Computed values

| Crystal | Method | h_Zr above the clean-surface top atomic plane [Å] | Zr displacement from the ideal lattice site [Å] | Nearest Zr–Si separation [Å] | Bader charge on Zr [e] | Largest atomic displacement in the host lattice [Å] |
|---|---|---|---|---|---|---|
| substitutional Zr at the Mo site 1.1 Å below the Si-terminated (112) surface of tetragonal MoSi2 | rev-vdW-DF2 | -0.80 | 0.34 | 2.65 | 1.20 | 0.32 |